Computed values

Within r2SCAN+rVV10, mercury beryllium telluride (HgBeTe₂) (Pna2₁) is found to have an average net Bader charge per Hg atom of 0.17 e, an average net Bader charge per Be atom of 1.55 e and an average net Bader charge per Te atom of -0.86 e. Y₈NSe₄S₃ (R3̄m) was studied in DFT (r2SCAN), where its average net Bader charge per Y atom equals 1.71 e, its average net Bader charge per N atom equals -2.18 e, its average net Bader charge per Se atom equals -1.53 e and its average net Bader charge per S atom equals -1.78 e. Within DFT (r2SCAN), Sc₃HfIn intermetallic (P2₁/m) is found to have an average net Bader charge per Sc atom of 1.06 e, an average net Bader charge per Hf atom of -1.06 e and an average net Bader charge per In atom of -2.13 e. Au₄Be₃ intermetallic (I4/mmm) was studied in DFT (r2SCAN), where its average net Bader charge per Au atom equals -1.17 e and its average net Bader charge per Be atom equals 1.56 e. scandium arsenide (Sc₇As₃) (P6₃mc) was studied in DFT (r2SCAN), where its average net Bader charge per Sc atom equals 0.93 e and its average net Bader charge per As atom equals -2.17 e. Within DFT (r2SCAN), ScTiSnC (P-3m1) is found to have an average net Bader charge per Sc atom of 1.61 e, an average net Bader charge per Ti atom of 1.51 e, an average net Bader charge per Sn atom of -0.94 e and an average net Bader charge per C atom of -2.17 e. Rh₅Ir₇ intermetallic (C2/m) was studied in DFT (r2SCAN), where its average net Bader charge per Rh atom equals 0.09 e and its average net Bader charge per Ir atom equals -0.06 e. Within DFT (r2SCAN), zinc iron chromium sulfide (Zn₃FeCr₈S₁₆) (R3m) is found to have an average net Bader charge per Zn atom of 0.98 e, an average net Bader charge per Fe atom of 1.11 e, an average net Bader charge per Cr atom of 1.43 e and an average net Bader charge per S atom of -0.97 e. Sc₈GeP₃Se₄ (R3̄m) was studied in DFT (r2SCAN), where its average net Bader charge per Sc atom equals 1.66 e, its average net Bader charge per Ge atom equals -1.89 e, its average net Bader charge per P atom equals -1.90 e and its average net Bader charge per Se atom equals -1.42 e. YRh4CuSn2 (R-3m) was studied in DFT (r2SCAN), where its average net Bader charge per Y atom equals 1.64 e, its average net Bader charge per Rh atom equals -0.73 e, its average net Bader charge per Cu atom equals 0.21 e and its average net Bader charge per Sn atom equals 0.54 e. Within r2SCAN+rVV10, La₈P₃NSe₄ (R3̄m) is found to have an average net Bader charge per La atom of 1.63 e, an average net Bader charge per P atom of -1.85 e, an average net Bader charge per N atom of -1.88 e and an average net Bader charge per Se atom of -1.40 e. YRuIn₄ intermetallic (Pmma) was studied in DFT (r2SCAN), where its average net Bader charge per Y atom equals 1.61 e, its average net Bader charge per Ru atom equals -1.04 e and its average net Bader charge per In atom equals -0.14 e. Within DFT (r2SCAN), Pr₃Sn intermetallic (Pm3̄m) is found to have an average net Bader charge per Pr atom of 0.62 e and an average net Bader charge per Sn atom of -1.85 e. Within DFT (r2SCAN), ordered Ba₀.₂₅Sr₀.₇₅Al₂ (R3m) is found to have an average net Bader charge per Ba atom of 0.94 e, an average net Bader charge per Sr atom of 1.22 e and an average net Bader charge per Al atom of -0.57 e. Within DFT (r2SCAN), copper germanide (Cu₁₀Ge₃) (P6₃) is found to have an average net Bader charge per Cu atom of 0.04 e and an average net Bader charge per Ge atom of -0.13 e. TlAs4O6Br (P6/mmm) was studied in r2SCAN+rVV10, where its average net Bader charge per Tl atom equals 0.86 e, its average net Bader charge per As atom equals 1.76 e, its average net Bader charge per O atom equals -1.20 e and its average net Bader charge per Br atom equals -0.70 e. BaCuCrS3 (P21/m) was studied in DFT (r2SCAN), where its average net Bader charge per Ba atom equals 1.46 e, its average net Bader charge per Cu atom equals 0.43 e, its average net Bader charge per Cr atom equals 1.41 e and its average net Bader charge per S atom equals -1.10 e. Within r2SCAN+rVV10, zinc indium antimonide (ZnIn₆Sb₂) (P6̄2m) is found to have an average net Bader charge per Zn atom of -0.25 e, an average net Bader charge per In atom of 0.23 e and an average net Bader charge per Sb atom of -0.57 e. TlAl(BO₃)₂ (R3̄) was studied in DFT (r2SCAN), where its average net Bader charge per Tl atom equals 1.75 e, its average net Bader charge per Al atom equals 2.61 e, its average net Bader charge per B atom equals 2.42 e and its average net Bader charge per O atom equals -1.53 e. Within DFT (r2SCAN), niobium selenide (Nb₃Se₅) (P1) is found to have an average net Bader charge per Nb atom of 1.42 e and an average net Bader charge per Se atom of -0.85 e. TlSc(CO₃)₂ (C2/c) was studied in DFT (r2SCAN), where its average net Bader charge per Tl atom equals 0.84 e, its average net Bader charge per Sc atom equals 2.22 e, its average net Bader charge per C atom equals 2.40 e and its average net Bader charge per O atom equals -1.31 e. strontium rhodium boride (Sr₂Rh₅B₄) (Fmmm) was studied in DFT (r2SCAN), where its average net Bader charge per Sr atom equals 1.38 e, its average net Bader charge per Rh atom equals -0.45 e and its average net Bader charge per B atom equals -0.13 e. barium nickel iridium silicide (BaNiIrSi₂) (I4̄m2) was studied in DFT (r2SCAN), where its average net Bader charge per Ba atom equals 1.27 e, its average net Bader charge per Ni atom equals -0.23 e, its average net Bader charge per Ir atom equals -1.98 e and its average net Bader charge per Si atom equals 0.47 e. NiNSe (P2₁/c) was studied in r2SCAN+rVV10, where its average net Bader charge per Ni atom equals 0.38 e, its average net Bader charge per N atom equals -0.01 e and its average net Bader charge per Se atom equals -0.37 e.